Simulation summary

Crystal	Theory	ΔE vs. initial structure [eV]
Si: the Si(001) surface with 1 As, 2 Cl and 2 H added, structure 28cb8e	r²SCAN	-5.20